An iron atom occupying a lanthanum lattice site (FeLa) in hexagonal lanthana in P3̄m1, no. 164 (charge +2, spin 7/2, about Cs symmetry, nucleus: La with 7 O at 2.33 to 2.71 Å, 5.87 Å from the atom with the most spin, mean of 2 alike) was studied in DD-PBE0 on HSE06 geometries (remark: hardly checked against measurements for such a metal; the isotropic part lacks core polarization), where its isotropic HFCC for lanthanum-139 equals 1.06 MHz and its b(¹³⁹La) (A∥ = a_iso + 2b) equals 3.68 MHz.